PW91 gives a sheet of Mo3Se5S (remark: doubtful: it includes the strain energy of another functional's geometry) an enthalpy of mixing from the two-dimensional end members MoS2 and MoSe2 of the same structure type of -0.655 meV per atom. HSE06 gives a freestanding sheet of ordered MoSe1.5S0.5 (remark: doubtful: it includes the strain energy of another functional's geometry) an enthalpy of mixing from the two-dimensional end members MoS2 and MoSe2 of the same structure type of 2.044 meV per atom. GFN1-xTB (tight binding) predicts that a freestanding sheet of Mo3 S5 Se1 (remark: doubtful: the cell and its end members may not have kept one structure) has an enthalpy of mixing from the two-dimensional end members MoS2 and MoSe2 of the same structure type of -5.044 meV per atom.